YIr₂GaSi(100) surface [P4/nmm, #129] (film thickness 8.1 Å) was studied in HSE06, where its work function equals 4.14 eV.

Within LDA, the (001) surface of NiAu2 [C2/m] (20.1 Å film) is found to have a work function of 5.03 eV.

MgAu₈Al₂(001) surface [C2/m, #12] (film thickness 12.4 Å) was studied in r2SCAN, where its work function equals 4.54 eV.

A (112̄0) surface slab of La₂SbSe (film thickness ~9 Å, {110}-oriented with respect to the parent cubic axes) was studied in SOGGA, where its work function equals 3.14 eV.

Nb₂VW(110) surface [Fm3̄m, #225] (film thickness 9.0 Å) was studied in HSE06, where its work function equals 4.72 eV.

Within rev-vdW-DF2, a freestanding sheet of HfSTe [P2₁/m, #11] (number of layers: 1) is found to have a work function of 5.06 eV.

The (110) surface of PtPd4Cu4 [I4/mmm] (11.4 Å film) was studied in PBEsol, where its work function equals 5.10 eV.

The (111) surface of TiRh3 [Pm-3m] (8.8 Å film) was studied in HSEsol, where its work function equals 4.72 eV.

Mo₃RuCo₂Si₃(112̄0) surface [P3m1, #156] (film thickness 7.9 Å) was studied in PBEsol, where its work function equals 4.51 eV.

Within HSE06, TiTa₈(100) surface [I4/mmm, #139] (film thickness 9.8 Å) is found to have a work function of 3.73 eV.

Co₃Ni(111) surface [Pm3̄m, #221] (film thickness 6.0 Å) was studied in rev-vdW-DF2, where its work function equals 5.37 eV.

Within LDA, the (111) surface of La6In2N [Fm-3m] (11.6 Å film) is found to have a work function of 3.25 eV.